Compound; Space group; Case; Theory; Result
tetragonal La3Co4Si2B2I; #119; -; r2SCAN; volume per atom 19 Å³/atom
orthorhombic BaSnS3 (110); #62; -; r2SCAN+rVV10; specific surface energy 0.6 J m-2
orthorhombic TaW2Mo; #51; -; r2SCAN; "ρ 16.45 g/cm3; energy relative to competing phases 3 meV atom⁻¹; crystal binding energy relative to isolated atoms 7.50 eV/atom; N(EF) 0.40 per eV per atom"
rhombohedral Ni2ZnGe3; #166; -; r2SCAN; volume per atom 15 Å³/atom
YRu2; P63/mmc; (21-30) surface; r2SCAN; specific surface energy 2.0 J m-2
orthorhombic Mo3Sb2O12; #60; -; r2SCAN; volume per atom 19 Å³/atom
Co3Cu; R-3m; -; r2SCAN; E_form 0.0 eV/atom
monoclinic Tl2ScGaSe4; #10; -; r2SCAN; "shear modulus 18 GPa; Young's modulus 47 GPa"
Li3Ta8Ir8Al3Sn5; Cm; -; r2SCAN; theoretical minimum direct energy gap 0.79 eV
CsAgPaSbSe2; Cmcm; -; r2SCAN; total magnetic moment per atom 0.0 μB/atom
tetragonal Ti2Ru3Ga2 (001); #139; slab: large; RPBE; "DFT (RPBE) adsorption energy for H* -0.11 eV; ΔE_CO* (RPBE) -0.17 eV; RPBE adsorption energy difference ΔE_H − ΔE_CO 0.06 eV"
cubic Lu3Sc2Ga3O12; #230; -; r2SCAN; total magnetic moment per atom 0.0 μB/atom
orthorhombic NaZr2N3; #71; -; PBEsol; "ρ 5.67 g/cm3; energy relative to competing phases 35 meV atom⁻¹"
triclinic Ca16La7AlSb8O48; #1; -; r2SCANh; theoretical bandgap 4.5 eV
Cu2Ga2Te3Se; C2; -; r2SCAN+rVV10; volume per atom 25 Å³/atom
GaSiTe; R-3m; (0001) surface; r2SCAN+rVV10; ionization energy 5.3 eV
PbO; Pcca; -; r2SCAN+rVV10; total magnetic moment per atom 0.0 μB/atom
rhombohedral LaMo6Se6S2; #148; -; PBEsol; theoretical bandgap 0.0 eV
hexagonal MgPt2Si (10-13); #194; -; r2SCAN; specific surface energy 1.4 J m-2
cubic HfAuIn; #216; neutral indium-site vacancy; LDA; change in net spin moment caused by a single vacancy 0.00 μ_B
stannite Cu2HgSiTe4; #121; -; r2SCAN; bulk modulus B 54 GPa
triclinic NiCo3Sn6Te6 (001); #1; -; BEEF-vdW, on RPBE's structures; "H adsorption energy (BEEF-vdW) -0.21 eV; O adsorption energy (BEEF-vdW) 0.80 eV; BEEF-vdW adsorption energy of H relative to that of O -1.02 eV"
CaYSi2Te6; R3; -; r2SCAN; E_form -0.8 eV/atom
thiospinel CuPt2S4; -; -; r2SCAN; "ρ 7.82 g/cm3; energy relative to competing phases 44 meV atom⁻¹; crystal binding energy relative to isolated atoms 4.25 eV/atom; N(EF) 0.53 per eV per atom"